DFT results

We ran r2SCAN on the Mössbauer hyperfine parameters of 119Sn in In-Ga-Sn compound In4Ga3Sn (space group Pc) and found that its δ(Sn) relative to CaSnO3 or SnO2 is 2.56 mm/s, its Mössbauer quadrupole splitting of tin is 0.23 mm/s, its tin electric field gradient (V_zz) is -2.45 ×10²¹ V/m² and its (V_xx − V_yy)/V_zz at the Sn site is 0.90.
When the 119Sn Mössbauer spectrum of Sc8Ga2Sn (space group C2/m) is calculated with r2SCAN, the δ(Sn) relative to CaSnO3 or SnO2 is 1.61 mm/s, the Mössbauer quadrupole splitting of tin is 0.27 mm/s, the tin electric field gradient (V_zz) is -3.20 ×10²¹ V/m² and the (V_xx − V_yy)/V_zz at the Sn site is 0.40.
When the Mössbauer hyperfine parameters of 119Sn in CsZnSnBr5 (cesium zinc tin bromide) (space group C2/c) is calculated with r2SCAN+rVV10, the δ(Sn) relative to CaSnO3 or SnO2 is 4.21 mm/s, the Mössbauer quadrupole splitting of tin is 0.89 mm/s, the tin electric field gradient (V_zz) is -10.7 ×10²¹ V/m² and the (V_xx − V_yy)/V_zz at the Sn site is 0.24.
When the Mössbauer hyperfine parameters of 119Sn in SrCr2SnO6 (strontium chromium tin oxide) (space group R3) is calculated with r2SCAN, the δ(Sn) relative to CaSnO3 or SnO2 is 0.41 mm/s, the Mössbauer quadrupole splitting of tin is -0.46 mm/s, the tin electric field gradient (V_zz) is 5.50 ×10²¹ V/m² and the (V_xx − V_yy)/V_zz at the Sn site is 0.00.
We ran r2SCAN on the 119Sn Mössbauer spectrum of CrPd6Sn (space group P4/mmm) and found that its δ(Sn) relative to CaSnO3 or SnO2 is 1.64 mm/s, its Mössbauer quadrupole splitting of tin is 0.07 mm/s, its tin electric field gradient (V_zz) is -0.81 ×10²¹ V/m² and its (V_xx − V_yy)/V_zz at the Sn site is 0.00.
When the 119Sn Mössbauer spectrum of Sc6SnP2S3 (space group C2/m) is calculated with r2SCAN, the δ(Sn) relative to CaSnO3 or SnO2 is 2.02 mm/s, the Mössbauer quadrupole splitting of tin is -0.92 mm/s, the tin electric field gradient (V_zz) is 10.8 ×10²¹ V/m² and the (V_xx − V_yy)/V_zz at the Sn site is 0.34.
When the Mössbauer hyperfine parameters of 119Sn in Ge2 O7 Sn1 Zr1 (space group C2) is calculated with r2SCAN, the δ(Sn) relative to CaSnO3 or SnO2 is 4.10 mm/s, the Mössbauer quadrupole splitting of tin is -1.40 mm/s, the tin electric field gradient (V_zz) is 15.6 ×10²¹ V/m² and the (V_xx − V_yy)/V_zz at the Sn site is 0.72.
When the Mössbauer hyperfine parameters of 119Sn in Au4SnP10 (gold tin phosphide) (space group R3m) is calculated with r2SCAN, the δ(Sn) relative to CaSnO3 or SnO2 is 2.10 mm/s, the Mössbauer quadrupole splitting of tin is 0.71 mm/s, the tin electric field gradient (V_zz) is -8.57 ×10²¹ V/m² and the (V_xx − V_yy)/V_zz at the Sn site is 0.00.
We ran r2SCAN on the Mössbauer hyperfine parameters of 119Sn in Ca-Au-Sn compound Ca2Au3Sn (space group Fmmm) and found that its δ(Sn) relative to CaSnO3 or SnO2 is 2.01 mm/s, its Mössbauer quadrupole splitting of tin is -1.41 mm/s, its tin electric field gradient (V_zz) is 17.0 ×10²¹ V/m² and its (V_xx − V_yy)/V_zz at the Sn site is 0.09.
When the 119Sn Mössbauer spectrum of K2NaSnCl5 (space group Cmc21) is calculated with r2SCAN+rVV10, the δ(Sn) relative to CaSnO3 or SnO2 is 4.14 mm/s, the Mössbauer quadrupole splitting of tin is -0.58 mm/s, the tin electric field gradient (V_zz) is 6.79 ×10²¹ V/m² and the (V_xx − V_yy)/V_zz at the Sn site is 0.43.
When the Mössbauer hyperfine parameters of 119Sn in V6SnP (vanadium tin phosphide) (space group Pm-3) is calculated with r2SCAN, the δ(Sn) relative to CaSnO3 or SnO2 is 1.45 mm/s and the Mössbauer quadrupole splitting of tin is 0.00 mm/s.
When the Mössbauer hyperfine parameters of 119Sn in NiSnAs (nickel tin arsenide) (space group P21/c) is calculated with r2SCAN, the δ(Sn) relative to CaSnO3 or SnO2 is 2.22 mm/s, the Mössbauer quadrupole splitting of tin is 0.79 mm/s, the tin electric field gradient (V_zz) is -9.23 ×10²¹ V/m² and the (V_xx − V_yy)/V_zz at the Sn site is 0.46.